According to rVV10, α-MgCl2 (R-3m) (+5.4% shear strain between [1-100] and [11-20]) has an E(ε) − E(0) of 5.358 meV atom⁻¹ and a shear stress of 1.423 GPa. At the HSE06 level, CdHgZn2S4 (Cm) shows a theoretical energy band gap of 2.03 eV. According to LDA (VWN), Y₂InS (R-3m) (lattice fixed to that of Sc₂InS) has a density of states within about 0.2 eV of the Fermi energy of 0.492 states/eV per atom. At the SG4 level, HgZn₂S₂Te (P3m1) shows a theoretical energy band gap of 0.00 eV.